LDA gives Sb2STe2 (R3m) ((0001) in-plane biaxial strain of +1%) an energy difference ΔE with respect to the unstrained lattice of 1.480 meV atom⁻¹ and an average in-plane normal stress (+ tensile, − compressive) of 0.831 GPa.
EAM (force field) gives FeNi5 (P-3m1) (-1.2% uniaxial strain along [0001]) an energy difference ΔE with respect to the unstrained lattice of 1.460 meV atom⁻¹ and a uniaxial stress (tension positive) of -3.587 GPa.
r2SCAN+rVV10 gives Pb2ZrTiO6 (lead zirconium titanium oxide) (P4mm) ((001) in-plane biaxial strain of +2.4%) an energy difference ΔE with respect to the unstrained lattice of 9.695 meV atom⁻¹ and an average in-plane normal stress (+ tensile, − compressive) of 4.924 GPa.
PET-OMAD-S+D3(BJ) (machine-learned potential) gives α-cristobalite-like CO2 (uniaxial strain ε = +1.5% along [001]) an energy difference ΔE with respect to the unstrained lattice of 1.010 meV atom⁻¹ and a uniaxial stress (tension positive) of 2.899 GPa.
PET-OMAD-S (machine-learned potential) gives TlSbPBr (R3m) ((0001) plane strained biaxially by +1.6%, remaining dimensions unchanged) an energy difference ΔE with respect to the unstrained lattice of 3.191 meV atom⁻¹ and an average in-plane normal stress (+ tensile, − compressive) of 1.116 GPa.
PBEsol gives rock salt CdO (+1.6% axial strain along [110] at fixed cross-section) an energy difference ΔE with respect to the unstrained lattice of 2.056 meV atom⁻¹ and a uniaxial stress (tension positive) of 3.094 GPa.
LAK gives RuNiAl2 intermetallic (P4/mmm) (uniaxial strain ε = +2.4% along [001]) (remark: doubtful: it includes the strain energy of another functional's geometry) an energy difference ΔE with respect to the unstrained lattice of -1.086 meV atom⁻¹.
SevenNet-l3i5 (machine-learned potential) gives SnSiGe2 (P-4m2) (-0.75% biaxial strain in the (100) plane) an energy difference ΔE with respect to the unstrained lattice of 0.904 meV atom⁻¹ and an average in-plane normal stress (+ tensile, − compressive) of -0.770 GPa.
PBE gives Sc5AlN6 (scandium aluminum nitride) (C2/m) (uniaxial strain ε = +0.5% along [100]) an energy difference ΔE with respect to the unstrained lattice of 0.312 meV atom⁻¹ and a uniaxial stress (tension positive) of 1.735 GPa.
PBE gives cubic InP (F-43m) (applied [110]–[001] shear of +1.2%) an energy difference ΔE with respect to the unstrained lattice of 0.497 meV atom⁻¹ and a shear component of the stress tensor of 0.500 GPa.
PET-OMat-S (machine-learned potential) gives Ti2IrCo2Al (Amm2) (+1.5% biaxial strain in the (100) plane, other dimensions held) an energy difference ΔE with respect to the unstrained lattice of 6.892 meV atom⁻¹ and an average in-plane normal stress (+ tensile, − compressive) of 5.184 GPa.
PBE gives InScAl2O6 (indium scandium aluminum oxide) (P2_1/c) ((001) in-plane biaxial strain of -1%) an energy difference ΔE with respect to the unstrained lattice of 1.803 meV atom⁻¹ and an average in-plane normal stress (+ tensile, − compressive) of -2.613 GPa.